[HSE06] amorphous HfO₂/amorphous InGaZn₄O₇ heterostructure, Zn atom (bonded to 3 O at 1.95 to 2.10 Å and 2 F at 2.07 to 2.17 Å; bonded to the added F; 1.1 Å into the amorphous InGaZn4O7 from the interface) at an O vacancy with added 2 F (charge 0; 1.3 Å into the amorphous InGaZn4O7 from the interface) in a stack (remark: one small model of the interface): intrinsic-atomic-orbital (IAO) charge of Zn (ground state) = 1.53 e